{"compound": "amorphous InGaZnO4 (a-InGaZnO4)", "system": "O atom (bonded to 1 In, 2 Ga and 1 Zn; 2.87 Å from the defect) at an O vacancy (charge 0; the missing O was bonded to 1 Ga and 3 Zn; nearest metals Ga at 1.5 Å, Zn at 1.5 Å, Zn at 2.6 Å, Zn at 2.7 Å and Ga at 3.6 Å)", "method": "r2SCAN", "remark": "not checked against measurements; a learned potential made the glass; with the core hole its sign may differ", "O 1s binding energy shift without final-state effects, relative to the O average in the defect-free film [eV]": 0.38, "initial-state oxygen 1s core-electron binding energy minus that of the same atom without the defect [eV]": 0.09}
{"compound": "methylated a-SiO2 representing SiOCH, with surface densities of 2.8 nm⁻² for Si-CH3 and 1.4 nm⁻² for OH", "system": "reaction O-H* + Ge2H6 → O-GeH2(GeH3)* + H2, lateral cell area: 1.45 nm²", "method": "optB88-vdW//r2SCAN+rVV10", "remark": "not checked against measurements; one patch of a glass that a learned potential made; the slab may have a lower form", "E(adsorbed products) − E(separated reactants) [eV]": -0.66, "reaction energy between isolated reactants and isolated products [eV]": -0.58, "gaseous product desorption energy [eV]": 0.08}